Simulation summary

1. BN (space group F-43m), C on B's site next to a vacancy of B, charge 0, spin 1, about Cs symmetry, nucleus: B with 4 N at 1.51 to 1.58 Å, 3.04 Å from the atom with the most spin, mean of 2 alike: HSE06 (remark: in a test radical the isotropic part was over 25% off the all-electron value) smallest-magnitude principal value of the ¹¹B hyperfine tensor -6.13 MHz, intermediate-magnitude principal value of the ¹¹B hyperfine tensor -9.17 MHz, principal ¹¹B hyperfine coupling constant with the largest absolute value -9.91 MHz, core polarisation term of the ¹¹B isotropic HFCC 0.91 MHz